DFT results

According to MACE-MPA-0 (machine-learned potential), tetragonal TiWRu2 (#123) (-1.5% biaxial strain parallel to (001)) has an E_strained − E_unstrained of 8.428 meV atom⁻¹ and a direction-averaged in-plane stress σip (positive for tension) of -6.354 GPa. At the RPBE level, zinc-blende gallium(III) antimonide shows a cell volume per atom of 31.6 Å³/atom. According to DFT (r2SCAN), trigonal Pb2GeSn (#156) (under an applied pressure of 2 GPa) has a relative volume variation of -4.690 %. At the MACE-MPA-0 (machine-learned potential) level, rhombohedral AuPO2 (#166) shows an incompressibility of 95 GPa. At the DFT (PBE) level, rhombohedral CuInAl4S8 (#160) ((11-20) in-plane biaxial strain of -1.5%, no out-of-plane cell relaxation) shows a mean nearest-neighbor separation of 2.319 Å, a shortest bond length from Al to its first coordination sphere of 2.290 Å and a longest Al–X distance (X = first-shell neighbor) of 2.541 Å. According to DFT-LDA, a sheet of VSnS4 (-0.75% in-plane biaxial strain) has a net magnetization of 0.00 μB per atom. According to revPBE, K2NiF4-type SRO214 has a mean density of states in a window of roughly ±0.2 eV centred on EF of 0.495 states/eV per atom, a spin polarisation of the electronic states near the Fermi level of 10.58 % and a maximum spin magnetic moment on a single atom of 0.243 Bohr magnetons. At the PET-OMat-S (machine-learned potential) level, rhombohedral PbMgSeTe (#160) (at the lattice parameters of PbCdSeTe) shows a lowest ω_opt(Γ) (< 0 if imaginary) of 47.99 cm-1.